Simulation summary

| Crystal | Symmetry | System | Theory | Remark | Result |
|---|---|---|---|---|---|
| GeSiTe | No. 63 | - | r2SCAN+D4 | - | G 21 GPa; Young's modulus of elasticity 53 GPa |
| PbMgSc4S8 | F-43m | start: r²SCAN, carriers: holes | G0W0 from r2SCAN, with spin-orbit coupling where it matters, averaged at 300 K, over all directions | - | average hole effective mass (G0W0) 0.69 m_0 |
| (1 1 1) CsW2NO2F14 surface | No. 2 | - | r2SCAN+rVV10 | perhaps lowered by a distortion | E_surf 0.9 J/m² |
| La2Si2As2P3H | No. 4 | - | PBEsol | - | compression modulus 64 GPa |
| Zn2InOF5 | Cmm2 | - | r2SCAN+rVV10 | - | E_f -2.5 eV/atom |
| ordered Cs2MgCd0.5Zn1.5Te4 | No. 5 | - | r2SCAN with the gap of HSE06, with independent particles | - | extinction coefficient κ of the film at a wavelength of 248 nm 1.65; refractive index n of the film at 248 nm 2.77 |
| KCoO2 | P4/nmm | temperature: 300 | Boltzmann equation in the hybrid HSE06 | without scattering by spins | average lattice thermal conductivity at 300 K from the Boltzmann transport equation (HSE06) 7.96 W m⁻¹ K⁻¹; lowest directional lattice thermal conductivity at 300 K from the Boltzmann transport equation with HSE06 5.10 W m⁻¹ K⁻¹; ratio of maximum to minimum directional lattice thermal conductivity at 300 K from the Boltzmann transport equation with HSE06 1.84 |
| (1 0 0) AcNaS2 surface | No. 141 | - | r2SCAN+rVV10 | - | E_surf 0.5 J/m² |
| MnTiO3 | R3c | - | r2SCAN+U | - | G 75 GPa; Young's modulus of elasticity 197 GPa |
| AlTlSiO4 | No. 161 | - | r2SCAN | - | calculated density 4.42 g/cm³; energy relative to competing phases 13 meV/atom; energy of cohesion 5.80 eV/atom |
| wurtzite BeS | - | temperature: 300, grain: 20 | r2SCAN+rVV10 | - | lattice thermal conductivity along the c axis at 300 K (BTE, r2SCAN) 123.50 W m⁻¹ K⁻¹ |
| AlTiB2O6 | C2/c | - | Boltzmann equation in r2SCAN+U | - | proportion of κ_lat due to intermode phonon tunnelling at 300 K (Boltzmann transport, r²SCAN+U) 3.47 %; mean fractional linewidth ⟨Γ/ω⟩ at T = 300 K from the r2SCAN+U phonon Boltzmann equation 0.87 % |
| In8Tl2ZnCs8 | No. 126 | temperature: 300 | Boltzmann equation in PET-MAD, on a structure that the potential relaxed and DFT didn't | - | MLIP-BTE average phonon linewidth normalized by frequency at 300 K 10.16 % |
| NiAs-type NiTe | P63/mmc | - | r2SCAN+rVV10 | - | net magnetic moment μ 0.0 μ_B/atom |
| Sn2Ge3SiO12 | Cmm2 | - | HSE06 | - | theoretical lowest direct bandgap 3.53 eV |
| NaCu3O2 | Ibam | - | HSE06 | - | theoretical energy gap 2.3 eV |
| TiZr2O3 | No. 189 | gap: HSE06, wavelength: 430, period: 100, width: 30, height: 150 | Meep, on r2SCAN+U | - | WGP extinction ratio at λ = 430 nm 28.1 dB; WGP transmittance T at λ = 430 nm 74 % |
| GaBiO3 | No. 8 | - | r2SCAN | - | E_f -1.7 eV/atom |
| cinnabar (HgS) | P3121 | carriers: holes, per-atom: 0.05 | r2SCAN | - | superconducting Tc at 0.05 holes/atom (r2SCAN) 0.0 K; superconducting Tc from an anisotropic r2SCAN calculation at a hole concentration of 0.05 per atom 0.0 K; λ (r2SCAN, 0.05 holes/atom) 0.19; ω_log (r2SCAN, 0.05 holes/atom) 7.7 meV |
| Y4Ba4K8Se11SI3Br | No. 6 | - | HSE06 | - | theoretical energy gap 2.8 eV |
| ZnTl2CsCl5 | No. 140 | temperature: 300 | Boltzmann equation in PET-MAD, on a structure that the potential relaxed and DFT didn't | - | MLIP-BTE average phonon linewidth normalized by frequency at 300 K 23.84 % |
| Cu3TlS2 | No. 60 | - | r2SCAN | - | net magnetic moment μ 0.0 μ_B/atom |
| VScC2 | No. 187 | - | r2SCAN | - | r2SCAN resistivity of a square wire of width 8 nm at 300 K, including any spin-orbit correction 22.4 uOhm cm; τ_Drude (300 K, r2SCAN, SOC-corrected where applicable) 17.9 fs; electrical resistivity due to phonon scattering at 77 K in the Ziman approximation, using r2SCAN with any correction for spin-orbit interaction 0.48 uOhm cm; Drude plasma energy at the r2SCAN level, with any correction for the spin-orbit interaction 4.46 eV; temperature coefficient of resistivity (TCR) due to electron-phonon scattering at 300 K 0.530 % per K; resistivity anisotropy ρ_max/ρ_min (r2SCAN, with any spin-orbit correction) 1.95 |
| Cu5Te4 | No. 25 | wavelength: 633, thickness: 10 | r2SCAN | - | polarization contrast in reflectance at 633 nm 37 points |